tetragonal Fe<sub>2</sub>B; r2SCAN+rVV10; net magnetic moment μ: 1.50 μB/atom [observed: saturation moment per atom = 1.27 μB (CuAl2 type)]
monoclinic Cr<sub>3</sub>Rb<sub>2</sub>CsSe<sub>6</sub> (space group Cm); mBEEF; net magnetic moment μ: 0.75 μB/atom
trigonal RhNbBaO<sub>6</sub> (space group P312), (11-20) facet, film thickness 7.9 Å; HISS; net magnetic moment μ: 0.07 μB/atom
Mn4FeNi5 (space group C2/m); GAM; net magnetic moment μ: 2.19 μB/atom